Computed values

* YAG (Y3Al5O12), Fe interstitial: DD-RSH-CAM (remark: a lower state may be missing; less sure for a partly filled d or f shell; the host's gap may be too wide; this method missed its lab check) triple donor level (2+/3+) above E_v 3.45 eV, triple donor level (2+/3+) below E_c 4.63 eV, double donor level (+/2+) above E_v 6.65 eV, double donor level (+/2+) below E_c 1.43 eV, donor level (0/+) above E_v 7.34 eV, donor ionization energy (0/+) 0.74 eV
* alpha-Al2O3, complex formed by a Cl dopant on an O site and a Si dopant on an Al site, energetically preferred configuration in each charge state: r2SCAN (remark: not checked against measurements) acceptor ionization energy (-/0) 6.35 eV, pressure dependence of the (0/-1) level above E_V, d(E_T − E_V)/dP 22 meV/GPa, pressure derivative of the (0/-1) level depth below the conduction-band minimum 27 meV/GPa